1. a-Si:H (10% H, H₁₂Si₁₀₈ cell), reaction Si-Si + H2S → Si-SH + H-Si of one molecule with one Si-Si bond, one typical bond, r = 2.36 Å, CN = 4 for the attacked Si and 4 for the leaving Si, all neighbors Si, leaving-atom angles to the bond 88°/102°/111°: PBE0-D3(BJ) on r²SCAN+rVV10 geometries (remark: not checked against measurements; a learned potential made the glass; other bonds change too; some cells of the glass have a lower form) ΔE(free molecule + empty glass → pre-reaction complex) 1.85 eV